Simulation summary

| crystal | case | method | remark | result |
|---|---|---|---|---|
| amorphous InGaZnO4 of low density (4.75 g/cm³) | In atom (with a share of the trapped electrons; neighbours O at 2.13, 2.13 and 2.22 Å; nearest metal Zn at 2.64 Å; 1.95 Å from the defect) at an O vacancy holding one H (charge -1; as H on metal; the missing O was bonded to 1 In, 1 Ga and 1 Zn; nearest metals In at 2.0 Å, Zn at 2.0 Å, Ga at 2.0 Å, Ga at 3.0 Å and Zn at 3.7 Å) | LAK on r2SCAN geometries | such values missed their lab check, which had only other elements; a learned potential made the glass; it may ionize in a larger cell; metals trap two of the electrons, and in HSE06 such forms are almost never as stable as charge +1 | ¹¹⁵In nuclear quadrupole coupling constant (C_Q) -299 MHz; quadrupolar asymmetry 0.38 |
| indium gallium oxide (amorphous, 3 In per 1 Ga) | In atom (bonded to 5 O and 1 H; to 5 O without the defect; 1.97 Å from the defect) at interstitial H (charge -1; as H on metal; nearest metals In at 1.9 Å, In at 2.0 Å, Ga at 3.0 Å, In at 3.1 Å and In at 3.4 Å) | LAK on r2SCAN geometries | such values missed their lab check, which had only other elements; a learned potential made the glass; usually not the lowest form at this charge; includes a lasting rearrangement of the glass | ¹¹⁵In nuclear quadrupole coupling constant (C_Q) 358 MHz |
| a-In–Ga–Zn–O with cation ratio In:Ga:Zn = 2:3:1 | In atom (bonded to 6 O; 3.58 Å from the defect) at interstitial H (charge +1; as a hydroxyl; nearest metals Ga at 2.6 Å, In at 2.6 Å, Ga at 2.7 Å, In at 2.8 Å and In at 3.0 Å) | LAK on r2SCAN geometries | such values missed their lab check, which had only other elements; a learned potential made the glass | ¹¹⁵In nuclear quadrupole coupling constant (C_Q) 208 MHz |
| amorphous In-Ga-Zn oxide (In:Ga:Zn = 4:2:3) | In atom (bonded to 4 O; 3.99 Å from the defect) at an O vacancy holding one H (charge -1; as H on metal; the missing O was bonded to 2 In and 1 Ga; nearest metals In at 1.9 Å, In at 2.1 Å, Ga at 2.9 Å, In at 3.1 Å and Ga at 3.2 Å) | LAK on r2SCAN geometries | such values missed their lab check, which had only other elements; a learned potential made the glass; it may ionize in a larger cell; metals trap two of the electrons, and in HSE06 such forms are almost never as stable as charge +1; includes a lasting rearrangement of the glass | ¹¹⁵In nuclear quadrupole coupling constant (C_Q) 363 MHz |
| a-In–Ga–Zn–O with cation ratio In:Ga:Zn = 5:1:6 | In atom (bonded to 6 O; 3.15 Å from the defect) at interstitial H (charge -1; as H on metal; nearest metals In at 1.9 Å, Zn at 1.9 Å, Zn at 3.0 Å, In at 3.1 Å and In at 3.3 Å) | LAK on r2SCAN geometries | such values missed their lab check, which had only other elements; a learned potential made the glass; usually not the lowest form at this charge | ¹¹⁵In nuclear quadrupole coupling constant (C_Q) -179 MHz |
| amorphous In-Ga-Zn oxide (In:Ga:Zn = 5:1:3) | In atom (bonded to 6 O; 3.35 Å from the defect) at interstitial H (charge +1; as a hydroxyl; nearest metals In at 2.6 Å, Zn at 2.6 Å, In at 2.6 Å, In at 2.6 Å and In at 2.7 Å) | HSE06 on r2SCAN geometries | such values missed their lab check, which had only other elements; a learned potential made the glass | ¹¹⁵In nuclear quadrupole coupling constant (C_Q) 268 MHz |
| amorphous In-Zn oxide (In:Zn = 2:1) | In atom (bonded to 5 O; 2.73 Å from the defect) at interstitial H (charge +1; as a hydroxyl; nearest metals Zn at 2.4 Å, In at 2.7 Å, In at 2.7 Å, Zn at 2.8 Å and In at 2.9 Å) | LAK on r2SCAN geometries | such values missed their lab check, which had only other elements; a learned potential made the glass; includes a lasting rearrangement of the glass; the sign means little, as η is near 1 | ¹¹⁵In nuclear quadrupole coupling constant (C_Q) -128 MHz |
| a-In–Ga–Zn–O with cation ratio In:Ga:Zn = 3:1:1 | In atom (bonded to 5 O at 2.05 to 2.27 Å), melt-quench model no. 1, without defects | LAK on r2SCAN geometries | such values missed their lab check, which had only other elements; a learned potential made the glass | ¹¹⁵In nuclear quadrupole coupling constant (C_Q) 325 MHz |
| amorphous In-Ga-Zn oxide (In:Ga:Zn = 10:1:1) | In atom (bonded to 6 O; 3.84 Å from the defect) at interstitial H (charge +1; as a hydroxyl; nearest metals In at 2.6 Å, In at 2.7 Å, In at 2.7 Å, Ga at 2.9 Å and In at 3.0 Å) | HSE06 on r2SCAN geometries | such values missed their lab check, which had only other elements; a learned potential made the glass | ¹¹⁵In nuclear quadrupole coupling constant (C_Q) 134 MHz |
| a-In–Ga–Zn–O with cation ratio In:Ga:Zn = 3:1:2 | In atom (bonded to 5 O; 3.20 Å from the defect) at interstitial H (charge -1; as a hydroxyl; nearest metals In at 2.4 Å, In at 2.5 Å, Ga at 2.6 Å, Zn at 2.7 Å and Zn at 2.8 Å) | HSE06 on r2SCAN geometries | such values missed their lab check, which had only other elements; a learned potential made the glass; metals trap two of the electrons, and in HSE06 such forms are almost never as stable as charge +1 | ¹¹⁵In nuclear quadrupole coupling constant (C_Q) -185 MHz |
| indium gallium oxide (amorphous, 2 In per 1 Ga) | In atom (bonded to 5 O; to 6 O without the defect; 2.81 Å from the defect) at interstitial H (charge +1; as a hydroxyl; nearest metals Ga at 2.4 Å, In at 2.4 Å, Ga at 2.6 Å, Ga at 2.6 Å and In at 2.8 Å) | DFT-r2SCAN | such values missed their lab check, which had only other elements; a learned potential made the glass; includes a lasting rearrangement of the glass | ¹¹⁵In nuclear quadrupole coupling constant (C_Q) -254 MHz; quadrupolar asymmetry 0.46 |
| a-In–Ga–Zn–O with cation ratio In:Ga:Zn = 2:1:1 | In atom (bonded to 6 O; 3.41 Å from the defect) at interstitial H (charge -1; as H on metal; nearest metals Zn at 1.6 Å, In at 2.1 Å, Ga at 2.7 Å, Zn at 2.8 Å and In at 3.2 Å) | DFT-r2SCAN | such values missed their lab check, which had only other elements; a learned potential made the glass; usually not the lowest form at this charge | ¹¹⁵In nuclear quadrupole coupling constant (C_Q) 327 MHz; quadrupolar asymmetry 0.34 |
| amorphous In-Ga-Zn oxide (In:Ga:Zn = 1:2:1) | In atom (bonded to 5 O at 2.05 to 2.29 Å), defect-free, quenched sample 4 | LAK on r2SCAN geometries | such values missed their lab check, which had only other elements; a learned potential made the glass | ¹¹⁵In nuclear quadrupole coupling constant (C_Q) 117 MHz |
| amorphous In2O3 | In atom (bonded to 5 O at 2.05 to 2.20 Å), melt-quench model no. 3, without defects | r2SCAN with semicore states | such values missed their lab check, which had only other elements; a learned potential made the glass | ¹¹⁵In nuclear quadrupole coupling constant (C_Q) -203 MHz |